Calculated properties

| formula | symmetry | case | theory | remark | theoretical electronic band gap [eV] | measured |
|---|---|---|---|---|---|---|
| CF3I3Si | No. 12 | at 4.5 GPa | DFT (LDA) | - | 2.4 | - |
| CaNaNbO6Pb | No. 216 | on the lattice of NaSrPbNbO6 | TPSS | - | 1.7 | - |
| BeMgS4Zn2 | No. 121 | - | rSCAN | - | 3.5 | - |
| La2CuO4 | Cmce | -1.5% uniaxial strain along [010] | PBEsol+DMFT | - | 1.3 | - |
| Co3Ga2IrMn2 | No. 115 | - | BLYP | - | 0.0 | - |
| ScHfIn | P4/nmm | - | SG4 | - | 0.0 | - |
| O3Sc2 | No. 164 | - | DFT-HSE06 | - | 5.2 | O3Sc2 (cubic, Ia-3): band gap 6.0 eV |
| Ca2Mo2NO5 | No. 123 | on the lattice of Sr2Mo2NO5 | r2SCAN+rVV10 | - | 0.0 | - |
| Hg4ZnSe4Te | Imm2 | +1% biaxial strain in the (001) plane | DFT-PBEsol | - | 0.0 | - |
| Al2GeS | No. 122 | at 2 GPa | mBJ | - | 1.7 | - |
| NiPd4 | No. 139 | - | DFT-r2SCAN | - | 0.0 | - |
| Ca2H3Br | P-3m1 | +1.6% uniaxial strain along [0001], other dimensions held | DSH | - | 3.2 | - |
| Al5As8Ga3 | No. 8 | Cm order with 58% unlike pairs | HSE06@PBE | - | 1.8 | - |
| Ag6AlGaMg8 | No. 139 | - | r2SCAN+SOC | - | 0.0 | - |
| GeMg3O | No. 221 | - | rMGGAC | doubtful: the gap is so narrow that the bands may be crossed or inverted | 0.1 | - |
| HfNi6Ge6 | P6/mmm | - | DFT-HSE06 | - | 0.0 | - |